reduced-density amorphous InGaZnO$_4$ (ρ = 5.53 g cm⁻³), In atom (bonded to 6 O at 2.14 to 2.32 Å), pristine, quenched model 7 by r2SCAN with semicore states (remark: such values missed their lab check, which had only other elements; a learned potential made the glass; the sign means little, as η is near 1) => nuclear quadrupole interaction constant C_Q(¹¹⁵In) 165 MHz